Calculated properties

PBE0 gives La on Hf's site next to La on Hf's site in HfO2 (space group Pca21) an E_b (La_{Hf}[0] + La_{Hf}[0] → (La_{Hf}-La_{Hf})[0], energy cost of separating the pair) of 0.43 eV and an E_b (La_{Hf}[−] + La_{Hf}[−] → (La_{Hf}-La_{Hf})[2−], energy cost of separating the pair) of -0.11 eV.